Calculated properties

- WMo3S8 (Pmm2), +0.75% biaxial strain in the (010) plane: rev-vdW-DF2 (remark: doubtful) electron band mass 0.72 m0
- RuIr3Ni2Si3 (P3m1), -3% uniaxial strain along [0001]: PET-OMAD-S (machine-learned potential) E_strained − E_unstrained 5.285 meV/atom, axial stress under uniaxial loading (tensile positive) -3.810 GPa
- FeCo2Ni (P4/mmm): SevenNet-l3i5 (machine-learned potential) C44 160.3 GPa, Poisson's ratio (Voigt–Reuss–Hill average) 0.380, longitudinal wave velocity of the polycrystalline aggregate 8.169 km/s, aggregate shear-wave velocity VS 3.600 km/s, elastic Debye temperature θD 555.4 K
- Pb2SSe, atomically thin sheet: SCAN (remark: doubtful) electron affinity (EA) 2.93 eV
- tetragonal PrMnO2S (P4/mmm): PET-OMat-S (machine-learned potential) lowest zone-centre optic mode frequency (negative when imaginary) -200.0 cm^-1
- MoS2, atomically thin sheet, in-plane uniaxial ε = +1.5%, ⊥ shortest lattice translation: REBO (force field) E_strained − E_unstrained 2.841 meV/atom, in-plane uniaxial stress (+ tensile, − compressive) 2.096 N/m
- monoclinic CaCo2O4 (C2/c): PBE (remark: not the ground state) computed bandgap 0.00 eV
- orthorhombic InAl3As3Sb (Ima2), at the lattice parameters of GaAl3As3Sb: PBE electron band mass 0.15 m0
- hexagonal YMn3CoB (P6/mmm): PBE computed band gap on the k-point mesh, which may exceed the true gap (0 if below 0.1 eV) 0.00 eV
- rhombohedral Ta5CN4 (R-3m), at 4.5 gigapascals: PBEsol V/N 10.5 Å³/atom
- alpha-WO3 (P4/nmm), +0.75% (001) biaxial strain: HSE06@PBE computed bandgap 2.18 eV [experiment: unstrained WO3 (phase not stated): band gap = 2.6 eV (direct)]
- cubic Ti2Ni21C6 (Fm-3m): PBE formation energy from the elements -0.01 eV per atom